Simulation summary

| Compound | Space group | Case | Functional | Result |
|---|---|---|---|---|
| KAg2GeF8 | P-1 | - | r2SCAN | electron mass (at 6° from [011]) 34 m_e |
| TlCdMnCl5 | C2/c | - | HSE06 | sizes of the largest moments within atomic spheres (Mn) 4.34 μB |
| Ca4CuGa3 | Pmm2 | - | r2SCAN | shear modulus 21.6 GPa; Young's modulus 54.5 GPa; Poisson ratio 0.26; density 3.51 g/cm³; hydrostatic bulk modulus 36.0 GPa; universal anisotropy index 1.5 |
| Ga4Zn2La | Cmmm, #65 | - | r2SCAN | field gradient Vzz (La) -0.80 ×10²¹ V/m²; field gradient's asymmetry (La) 0.59; quadrupole coupling size (La) 3.99 MHz; highest NQR line (La) 0.823 MHz; field gradient Vzz (Zn) -2.16 ×10²¹ V/m²; field gradient's asymmetry (Zn) 0.21 |
| Bi2Pd7Se2 | C2/m, #12 | - | r2SCAN | formation energy -0.22 eV per atom |
| PtZrY | Pnma, #62 | - | r2SCAN | field gradient Vzz (Y) -2.93 ×10²¹ V/m²; field gradient's asymmetry (Y) 0.27; field gradient Vzz (Zr) 5.35 ×10²¹ V/m²; field gradient's asymmetry (Zr) 0.30; quadrupole coupling size (Zr) 22.8 MHz; highest NQR line (Zr) 6.72 MHz |
| Rh2Sr5Sb | I4/mcm, #140 | - | r2SCAN | mean Bader basin volume (Sr) 23.6 Å³; mean Bader basin volume (Rh) 38.5 Å³; mean Bader basin volume (Sb) 58.6 Å³ |
| AlBa3As3 | Pnma, #62 | - | r2SCAN+rVV10 | mean Bader basin volume (Ba) 29.2 Å³; mean Bader basin volume (Al) 10.0 Å³; mean Bader basin volume (As) 41.9 Å³ |
| ScBi2Na3Te6 | C2/m, #12 | - | r2SCAN+rVV10 shifted to the HSE06 gap | calculated onset above band gap 0.24 eV; onset of direct absorption at 10 per μm 2.33 eV; direct absorption at 589 nm 0.00 per μm; efficiency of an ideal solar cell 0.5 μm thick by direct absorption 14.8 % |
| ScCo3Ga2 | P6/mmm | - | r2SCAN | states at the Fermi level 0.60 per eV per atom |
| SnCuPd2 | Fm-3m, #225 | 119Sn Mössbauer resonance | r2SCAN | isomer shift against CaSnO3 or SnO2 (Sn) 1.38 mm/s; quadrupole splitting (Sn) 0.00 mm/s |
| InNb2C | R-3m, #166 | - | r2SCAN | interband ε2 (0.5 eV) 48; interband ε2 (0.75 eV) 38; interband ε2 (1 eV) 35; interband ε2 (1.25 eV) 23; interband ε2 (1.5 eV) 20; interband ε2 (2 eV) 16 |